First-principles data

IrCl(CO)₃ adsorbate on the Si-terminated (011) surface of IrSi (axis setting b < a < c) precovered with 19.1 Ir atoms per nm², 1.57 nm² cell by r²SCAN+rVV10//rev-vdW-DF2 (remark: the same calculation in rev-vdW-DF2 missed its lab check on clean surfaces; an adsorbed state may be short-lived; it may split as it lands) => ΔE_ads (negative for stable adsorption) -3.89 eV
β-Ga₂O₃, Zn dopant on a Ga site neighboring a Fe dopant on a Ga site, charge 0, spin 2, on the Ga site with 4 O at a mean 1.84 Å and the Ga site with 6 O at a mean 2.00 Å, about C1 symmetry, nucleus: O with 1 Fe at 1.75 Å, 1 Zn at 2.03 Å and 1 Ga at 2.05 Å, 1.75 Å from the atom with the most spin by HSE => ¹⁷O HFC principal value Aii (lowest in magnitude) 11.5 MHz, principal component of A(¹⁷O) with the second-largest magnitude -12.6 MHz, principal component of A(¹⁷O) with the largest absolute value -20.6 MHz, core correction A1c to the ¹⁷O Fermi-contact hyperfine coupling 1.51 MHz